Calculated properties

- (2 1 0)-oriented triclinic Na$_{3}$Y$_{7}$Ge$_{2}$S$_{8}$ surface (P1, #1): r²SCAN (remark: may be polar) surface energy 0.6 J/m2
- orthorhombic LiNiN (Pmc2$_{1}$, #26): r²SCAN shear modulus G 33 GPa, Young's modulus (Y) 86 GPa